First-principles data

When monoclinic Ba3V2S8 (C2/c, monoclinic) is calculated with r²SCAN, the ΔH_f is -1.71 eV per atom.
We ran r²SCAN on tetragonal Mn2Co2NiRhSn2 (P-4m2, tetragonal) and found that its ΔH_f is -0.30 eV per atom.
We ran r²SCAN on NiAs-type MoN and found that its ΔH_f is -0.48 eV per atom. In the lab, MoN (phase not stated) shows a formation enthalpy of -17 kcal/mol.
When tetragonal RbMgSb (P4/nmm, tetragonal) is calculated with r²SCAN, the ΔH_f is -0.74 eV per atom.
When Hf3Zr4TaC4N4 (R-3m) is calculated with r²SCAN, the ΔH_f is -1.50 eV per atom.
We ran r2SCANh on Mg3Zn12PdSe16 (I-42m) and found that its ΔH_f is -0.92 eV per atom.
When orthorhombic Sc4GeS2 (Cmcm, orthorhombic) is calculated with r²SCAN, the ΔH_f is -1.54 eV per atom.
We ran r²SCAN on monoclinic HfSi8N12 (P21/m, monoclinic) and found that its ΔH_f is -1.28 eV per atom.